DFT results

At the MACE-MPA-0 (machine-learned potential) level, hexagonal Fe3InSn2 in P6/mmm (remark: not the ground state) shows an elastic constant C44 of 40.94 GPa, a Hill-averaged Poisson ratio of 0.290, a longitudinal sound velocity vl (polycrystalline) of 4.381 km/s, a transverse sound velocity vt of the polycrystalline aggregate of 2.384 km/s and a Debye temperature derived from elastic moduli of 301.6 K.